Simulation summary

formula  symmetry  case  method  result
RuGeO4  Cmmm  (010) facet, thickness t = 12.7 Å  GGA-PBEsol  vacuum work function 6.24 eV
In5GaP6  P3m1  -  GGA-PBE  elastic stiffness constant C13 32.73 GPa; elastic stiffness constant C33 122.0 GPa; elastic stiffness constant C44 29.46 GPa; νH 0.271; empirical-model Hv 5.007 GPa